Calculated properties

formula; symmetry; case; functional; remark; result
Ca2AsI; P3m1; +3.38% shear strain between [0001] and [1-100]; PBEsol; -; "E(ε) − E(0) -0.228 meV/atom; shear stress -0.053 GPa"
TiCuB; #164; +3% biaxial strain in the (0001) plane, other dimensions held; PBEsol; -; "E(ε) − E(0) 23.59 meV/atom; mean in-plane normal stress in the tension-positive convention 10.55 GPa"
hexagonal SrNiO3; P63/mmc; -1.5% uniaxial strain along [1-100]; PET-OMat-S+D3(BJ) (machine-learned potential); -; "E(ε) − E(0) 1.376 meV/atom; longitudinal stress in uniaxial tension (+) or compression (−) -2.490 GPa"
MgPd4O8; #166; +3.6% shear strain between [11-20] and [1-100]; r2SCAN; -; "E(ε) − E(0) -19.57 meV/atom; shear stress -2.536 GPa"
LuBiO4; P21/c; +0.5% uniaxial strain along [001]; PET-MAD-S 1.6 (machine-learned potential); -; "E(ε) − E(0) 0.198 meV/atom; longitudinal stress in uniaxial tension (+) or compression (−) 0.946 GPa"
D019 Fe3Ge; P63/mmc; -1.2% biaxial strain in the (0001) plane; SevenNet-0 (machine-learned potential); -; "E(ε) − E(0) 2.968 meV/atom; mean in-plane normal stress in the tension-positive convention -3.473 GPa"
Ta3Cu5; P4/mmm; +2.4% biaxial strain in the (001) plane, other dimensions held; r2SCAN; doubtful; E(ε) − E(0) 18.88 meV/atom
B19 TiAu; -; -0.75% uniaxial strain along [010]; PET-OMat-S (machine-learned potential); -; "E(ε) − E(0) 0.158 meV/atom; longitudinal stress in uniaxial tension (+) or compression (−) -0.387 GPa"
A15 V3Ir; Pm-3n; +1.5% shear strain between [110] and [001]; PBEsol; -; "E(ε) − E(0) 1.033 meV/atom; shear stress 1.660 GPa"
WMoP2As2; #8; +2.25% biaxial strain in the (010) plane; PET-OMat-S (machine-learned potential); -; "E(ε) − E(0) 13.69 meV/atom; mean in-plane normal stress in the tension-positive convention 5.990 GPa"
Hf4SnS3Se7; #156; -0.8% uniaxial strain along [1-100]; rev-vdW-DF2; -; "E(ε) − E(0) 0.598 meV/atom; longitudinal stress in uniaxial tension (+) or compression (−) -0.923 GPa"
GeSi5; #164; +1% uniaxial strain along [0001]; PBEsol; -; "E(ε) − E(0) 1.083 meV/atom; longitudinal stress in uniaxial tension (+) or compression (−) 1.698 GPa"